Computed values

HSE06 hybrid DFT predicts that strontium substituting for antimony in orthorhombic antimony sulfide (substitutional on Wyckoff letter c (multiplicity 4), sulfur coordination number 6, mean neighbour distance 2.84 Å) (remark: not checked against measurements) has an upper limit of the stable charge-state range of 1 e and a lower limit of the stable charge states of -1 e.
LDA on r2SCAN+rVV10 geometries predicts that a short-circuited metal-ferroelectric-metal capacitor of P4mm PbTiO3(001) with RuO2-terminated SrRuO3(001) as the metal (17 cation planes thick, ending in PbO, cubic perovskite SrRuO3 strained to fit the film, abrupt single-domain model, with Ca in place of all the outermost cations at its top interface, at the bottom electrode) (remark: the same calculation in r2SCAN+rVV10 missed its lab check; sensitive to spin; a band edge is near the Fermi level in r2SCAN+rVV10, so carriers may spill into the film; includes any change in the interface's bonding) has an electron barrier with polarization pointing away from the electrode minus that with it pointing toward the electrode of 1.05 eV.
harmonic transition-state theory on optB88-vdW//rev-vdW-DF2 gives HCHO(ads) → CH2(ads) + O(ads) on Ir(111) at a CH2CHCH2 precoverage of 2.9 nm⁻² (slab cell with a surface area of 1.03 nm²) (remark: the same calculation in rev-vdW-DF2 missed its lab check on clean surfaces' barriers; any barrier to entering the layer is left out) a log₁₀ of the reaction probability per gas-surface collision at 300 °C, without blocking by the layer of -4.6.
RPBE predicts that W grain-boundary diffusion in the (10-12)[1-210] symmetric tilt GB of HCP Ru (remark: the same calculation in r2SCAN missed its lab check) has an energy barrier for migration along [1-210] of the pair formed by W on a Ru site and a Ru vacancy of 2.09 eV and an energy barrier for migration along [10-1-1] of the pair formed by W on a Ru site and a Ru vacancy of 2.39 eV.
HSE06 on r2SCAN+rVV10 geometries gives layered hexagonal (held flat) AlN with Zn on 16.7% of the cation sites and Si on 16.7% of the cation sites (clamped to the wurtzite phase's (0001) plane at +1% biaxial strain, one quasi-random Al32Zn8Si8N48 cell) (remark: not checked against measurements) a valence band maximum relative to that of the wurtzite film, aligned at the anions of 0.65 eV and a conduction-band edge referenced to that of the wurtzite film, with anion-site alignment of 0.59 eV.
r2SCAN ΔSCF on HSE06 geometries gives an added N atom (bonded to 1 Si at 1.78 Å, 1 Zn at 2.04 Å and 2 In at 2.07 to 2.13 Å; 1.3 Å into the amorphous InGaZnO4 from the interface) at an O vacancy with 2 N in place of 2 O beside it (charge 0; 1.0 Å into the amorphous InGaZnO4 from the interface) in a stack of amorphous SiO2 on amorphous InGaZnO4 (remark: atoms' shifts narrowly missed their lab check; one small model of the interface; includes a wider rearrangement of the stack) a XPS binding energy of N 1s from the valence-band edge of amorphous InGaZnO4, with single-line calibration to experiment of 394.88 eV.
a mean-field microkinetic model on rev-vdW-DF2 (worse than guessing on published processes) predicts that thermal ALD of Mo5Si3 on Si-terminated Mo5Si3(110) using MoI4, SiCl4 and H2 in sequence (doses: 10 Pa for 2 s then 100 Pa for 10 s then 100 Pa for 10 s, with 5 s purges) (remark: this model missed its lab check; growth from the precursor alone may be false; by-products leave only because the model's crowding weakens their binding; unlimited, CVD-like growth from an endless supply of gas, off the film's composition; the outcome rests on a by-product's vapour pressure, which is very unsure) has a net Mo growth per cycle at 400 °C of 0.17 atoms/nm² and a net Si growth per cycle at 400 °C of 0.20 atoms/nm².
r2SCAN meta-GGA gives an H atom (neighbours Zn at 1.65 Å (which has 3 O), Zn at 1.67 Å (3 O); nearest O at 2.69 and 2.85 Å) at an O vacancy holding two H (charge +2; as one H on metal and a hydroxyl; the missing O was bonded to 1 Ga and 3 Zn; nearest metals Zn at 1.9 Å, Zn at 2.0 Å, Zn at 2.3 Å, Ga at 3.1 Å and Zn at 3.4 Å) in a-InGaZnO (In:Ga:Zn = 2:1:3) (remark: such values missed their lab check, which had only other elements; a learned potential made the glass) a ²H NMR quadrupolar coupling parameter C_Q of 0.057 MHz and a η_Q of 0.62.
rev-vdW-DF2 predicts that the band of the Si-O stretch of OH bonded to Si (mixed with the motion of the slab's own bonds; bend of OH bonded to Si; 5 modes per cell) at the reacting site before the step Ta-O-H* + HfCl4 → Ta-O-HfCl3* + HCl (earlier: TaCl5 binds at O-H and loses Cl as HCl, then H2O replaces the grafted group's Cl with OH, releasing HCl (four times)) on (101) surface of α-cristobalite SiO2 with 4.9 Q³ silanols/nm² (1.6 nm² per periodic cell) (remark: not checked against measurements) has an out-of-plane IR intensity per cell of 250 km/mol.
r2SCAN meta-GGA predicts that polar orthorhombic (Pca21) Hf0.25Zr0.75O2 with Mg on 3.12% of the cation sites and compensating vacancies on 1.56% of the O sites (stress-free, one quasi-random Zr24Hf7MgO63 cell, uniform polarization reversal with the polar and spacer layers swapping roles) (remark: the same calculation in r2SCAN+rVV10 missed its lab check; real films switch at far lower fields) has a theoretical intrinsic coercivity from the steepest slope of the polarization-reversal path, forward of 10.1 MV/cm and an intrinsic coercive field from max. dE/dP along the path, backward switching of 8.4 MV/cm.
r2SCAN meta-GGA predicts that Ti2AlC in P63/mmc (MAX-phase structure, in tension along [10-10], other stresses relaxed) has an E_strain at tensile strain ε = 1% of 1.3 meV atom⁻¹, an E_strain at tensile strain ε = 2.5% of 7.9 meV atom⁻¹, an E_strain at tensile strain ε = 5% of 30.1 meV atom⁻¹, an E_strain at tensile strain ε = 7.5% of 64.3 meV atom⁻¹, an E_strain at tensile strain ε = 10% of 108.5 meV atom⁻¹ and an E_strain at tensile strain ε = 12.5% of 160.4 meV atom⁻¹.
ωB97X-D3(BJ) predicts that the vapor-phase exchange reaction of ReCl5 with SiH3N(CH3)2 yielding Re(N(CH3)2)Cl4 and SiH3Cl has a ΔS‡ for the triplet channel referenced to the isolated reactants (T = 298 K, p = 1 bar) of -208.0 J/(mol K) and a ΔZPE‡ relative to separated reactants (triplet path) of 10.3 kJ mol⁻¹.
LDA on r2SCAN+rVV10 geometries gives a free-standing (100) slab of polar orthorhombic (Pca21) ZrO2 with 6 cation layers (polar axis [001], bare (1×2) slab, 2 Nd on Zr sites and 1 oxygen vacancy per 51 Å², dopants in the topmost cation layer) (remark: not checked against measurements; the doped film is only metastable) an energy of solution of Nd from hexagonal Nd2O3, releasing monoclinic ZrO2 of -0.255 eV per Nd and a ΔE_vac(doped) − ΔE_vac(undoped) with ΔE_vac taken as dopant-side face minus far face of -1.50 eV.
r2SCAN meta-GGA predicts that a complex of nitrogen substituting for oxygen and the oxygen vacancy in cubic indium(III) oxide (spin magnetic moments of 1 and 0 μB in charge states +2 and +1, respectively, metastable in charge state +2) (remark: one charge is never the lowest (negative U); such energies were too low in their lab check) has a vertical photoluminescence energy for electron capture at charge +2 of 0.63 eV.
RPBE//r2SCAN+rVV10 predicts that the ligand transfer F* + Si(CH3)3(NMe2) → NMe2* + SiF(CH3)3, which hands NMe2 to the added Zr atom (originally bonded to 6 F) on β-ZrF4(100) with one added ZrF4 unit (1.54 nm² cell) (remark: r2SCAN+rVV10 missed its lab check on barriers; a lower path may exist) has an energy barrier from the adsorbed state of 1.12 eV, an apparent activation barrier relative to the separated reactants of 0.96 eV, a reverse barrier from the adsorbed products of 1.04 eV and a max_(i<j) (E_j − E_i) along the reaction path, including desorption of 1.12 eV.
DFT (PBEsol) predicts that Pd5 on S-deficient monolayer MoS2 (freestanding, one S vacancy per 16 top S sites) (no reaction with the surface) (remark: the same calculation in r2SCAN+rVV10 missed its lab check; the flat form isn't level) has an E(heaped or upright) − E(flat-lying) of 0.22 eV.
G0W0@ωB97X-D3(BJ)//ωB97X-D3(BJ) gives gaseous SiMe2(NEtMe) (name: (ethylmethylamido)dimethylsilicon) (remark: not checked against measurements) a BE of occupied level 1 (levels counted from the highest, degeneracies grouped) of 6.7 eV, a BE of occupied level 2 (levels counted from the highest, degeneracies grouped) of 8.7 eV, a BE of occupied level 3 (levels counted from the highest, degeneracies grouped) of 9.4 eV, a BE of occupied level 4 (levels counted from the highest, degeneracies grouped) of 10.8 eV, a BE of occupied level 5 (levels counted from the highest, degeneracies grouped) of 11.1 eV and a BE of occupied level 6 (levels counted from the highest, degeneracies grouped) of 11.7 eV.
ωB97M-V/SMD//B3LYP-D4 gives the aqueous cleavage of the Si-H bond of Si(SiH3)2(OH)-H (a cluster model of silicon) by water (helped by NH3) (3 further explicit waters, etchant at 1 mol/L, associative path) (remark: this method missed its lab check; rough, as its top isn't a saddle) a gas-phase electronic energy term in the Gibbs free energy barrier ΔG‡ at 25 °C of 26.2 kJ mol⁻¹, a solvation part of ΔG_act (continuum model, T = 25 °C) of -8.3 kJ mol⁻¹, a ΔZPVE term in ΔG‡ (25 °C) of -1.9 kJ mol⁻¹, a thermal correction to ΔH‡ at 25 °C (ZPE not included) of -2.7 kJ mol⁻¹ and a contribution of the entropy of activation to ΔG‡ at 25 °C (−TΔS‡) of 59.3 kJ mol⁻¹.
DFT (PBEsol) predicts that the band of the antisymmetric C-H stretch of CH3 bonded to N (the 3rd highest in wavenumber of 3 such; one mode per cell) at the reacting site after the step N-H* + Hf(NMe2)4 → N-Hf(NMe2)3* + HNMe2 on NH2/NH-terminated β-Si3N4(10-10) (4.5 NH2 nm⁻², 4.5 NH nm⁻²) (1.3 nm² per periodic cell) (remark: such values missed their lab check in r2SCAN+rVV10; the product may have lower forms) has a harmonic normal-mode frequency of 2826 cm-1.
RPBE on rescaled r2SCAN geometries predicts that chlorine at an interstitial site in zirconium diboride in P6/mmm (P_Cl2 = 1 bar, solid solution only, compounds not considered) (remark: not checked against measurements) has a log10 of the equilibrium concentration of dissolved Cl in atoms per host atom at 100 °C of -155.5, a log10 of the equilibrium concentration of dissolved Cl in atoms per host atom at 400 °C of -88.5 and a log10 of the equilibrium concentration of dissolved Cl in atoms per host atom at 800 °C of -57.4.
HSE06 hybrid DFT predicts that a Si vacancy near the interface of SiO2 on Si(111) (4.9 Å into the Si from interface 1, at a site bonded to 4 Si) (remark: one site in one model) has a total spin magnetization in charge state -1 of 1 Bohr magnetons, a shortest Si–Si internuclear distance across the vacancy with defect charge q = -1 of 2.66 angstrom and a largest Hirshfeld-projected spin on any one atom, an Si atom, charge state -1 of 0.24 Bohr magnetons.
binary-encounter-Bethe (BEB) theory on Hartree-Fock orbitals with an ωB97M-V threshold predicts that gaseous Cu(OH) (name: hydroxocopper) (remark: not checked against measurements) has a total electron-impact ionization cross section Q_ion(10 eV) of 0.0561 Å².
HSE06 ΔSCF on r2SCAN+rVV10 geometries gives a C atom (in C4H10Al; bonded to 2 H, C and Al; C-C 1.54 Å, C-Al 1.97 Å) of reacted AlEt3 (split into C4H10Al (on O) and C2H5 (on Zn)) on hydroxylated (0001) slab of wurtzite ZnO (bridging OH: 5.6 nm⁻²) (adsorbate coverage of 0.92 per nm²) (remark: its lab check passed, but had no case like this; the slab has an unscreened polarization field; the slab's own field lowers the top's lines by roughly 0.2 eV against the substrate's; other products may be lower) a C 1s core ionization energy (relative to the vacuum level of the surface with no adsorbate, calibrated using one experimental peak) of 286.69 eV.
r2SCAN+rVV10 gives Sr on Zn's site in ZnTe in F-43m a strontium Bader net charge at a total defect charge of 0 of 1.40 e.
rev-vdW-DF2//r2SCAN+rVV10 predicts that the reaction O-H* + SiH3(NiPr2) → O-SiH3* + HNiPr2 (first ligand exchange) on β-Ga2O3(010) with a hydroxyl coverage of 5.8 terminal plus 5.8 bridging OH per nm² (A_cell = 1.37 nm²) (remark: r2SCAN+rVV10 missed its lab check on barriers; other bonds change too) has a reaction barrier with respect to the adsorbed initial state of 0.33 eV, a transition state energy E_TS referenced to the non-interacting reactants of -0.41 eV, a reverse barrier from the adsorbed products of 0.63 eV and an effective activation barrier E_eff (maximum height of any state above any preceding state, desorption included) of 0.46 eV.
r2SCAN meta-GGA gives an O atom (bonded to 2 In, 1 Ga and 1 Zn; 4.00 Å from the defect) at interstitial H (charge -1; as H on metal; nearest metals In at 1.9 Å, In at 2.0 Å, Zn at 2.7 Å, Ga at 2.9 Å and In at 3.4 Å) in a-InGaZnO (In:Ga:Zn = 3:1:1) (remark: not checked against measurements; a learned potential made the glass; usually not the lowest form at this charge; without the cell's charged background, about 0.2 eV higher per unit of positive charge; with the core hole its sign may differ) an O 1s XPS binding energy shift (initial-state approximation) referenced to the mean of all O sites in the defect-free film of 0.30 eV and an O 1s BE shift (initial state only, same atom, defective minus pristine) of -0.08 eV.
r2SCAN meta-GGA gives P replacing In near the interface of Al2O3 on In-terminated InP(001) (3.0 Å into the InP from interface 1, the upper cation-terminated (001) face of InP against Al2O3, at a site bonded to 4 P, Fermi level at the VBM of InP, against black P and tetragonal In) (remark: one site in one model; not checked against measurements) a ΔE_f, charge state +1 of 2.08 eV.
r2SCAN meta-GGA predicts that vanadium substituting for yttrium in cubic yttria in Ia-3 (Y site with 6 O ligands, mean bond length 2.28 Å, net spin moment 2 μB when the charge is 0 and 3 μB when it is -1) has an offset ΔQ of the potential energy curve minima for charge states 0 and -1 of 1.80 amu^½ Å and a maximum ionic displacement between the 0 and -1 charge states of 0.18 angstrom.
DFT (PBEsol) gives the band of the umbrella of SiH3 bonded to Si (2 modes per cell) at the reacting site after the step Si2H6(g) → SiH3* + SiH3* (at the two atoms of one dimer (bare Si and bare Si)) on otherwise H-terminated Si0.75Ge0.25(001)-(2×1) (2.4 nm² per periodic cell) (remark: the product may have lower forms) an intensity-weighted band centre (harmonic) of 804 cm-1.
PBEsol on r2SCAN+rVV10 geometries predicts that a hexagonal wurtzite Al0.67Sc0.33N(0001) slab between the Ti-terminated (111) surfaces of two TiN electrodes shorted together (8 cation planes thick, ordered alloy with zigzag chains of the rarer cation, rock-salt TiN strained to fit the film, single domain, with Al in place of the metal of the electrode's first plane at its top interface) (remark: not checked against measurements; the electrode is strained by up to 5.6%; an interface reacted; such voltages were far off in lab checks, mostly with the wrong sign) has an internal bias voltage at zero displacement field (top minus bottom electron barrier height) of -0.12 V.
HSE06 hybrid DFT predicts that a nitrogen-on-boron antisite in boron nitride in F-43m (M_tot = 1 μ_B at q = +1, M_tot = 0 μ_B at q = 0) (remark: such barriers missed their lab check, and real ones can be far lower) has a Marcus activation energy for electron capture by the defect in charge state +1 of 1.07 eV and a Marcus barrier height for hole trapping at the defect with charge 0 of 0.87 eV.
HSE06 on r2SCAN geometries gives an O atom (bonded to 1 Ga and 3 Zn at 1.84 to 2.22 Å) in amorphous gallium zinc oxide with an atomic Ga:Zn ratio of 1:5 (no defects, quench #6) (remark: such values missed their lab check; a learned potential made the glass) a ¹⁷O quadrupolar coupling constant C_Q of 1.59 MHz.